Simulation summary

am-InGaZnO4, O atom (bonded to 2 In and 2 Zn; 3.91 Å from the defect) at an O vacancy (charge 0; the missing O was bonded to 2 In and 1 Ga; nearest metals In at 1.9 Å, In at 1.9 Å, Ga at 3.0 Å, In at 3.1 Å and Ga at 3.5 Å); HSE06 on r²SCAN geometries (remark: such values missed their lab check; a learned potential made the glass); quadrupole coupling C_Q of ¹⁷O: 2.20 MHz